Computed values

crystal & symmetry & case & theory & net moment [μB/atom] & expt. \\
\hline
NbO$_{4}$V & Cmmm & biaxially strained by +0.5% in the (001) plane & PBEsol & 0.3 & - \\
NbO$_{6}$V$_{2}$ & P$\bar{3}$m1 & at the lattice parameters of NbZr$_{2}$O$_{6}$ & r2SCAN+D3(BJ)-ATM & 0.3 & - \\
α-iron & - & - & LAK & 2.7 & saturation moment per atom 2.22 μB (ground state) \\
CoFe$_{6}$Pt & P4/mmm & - & PW91 & 2.2 & - \\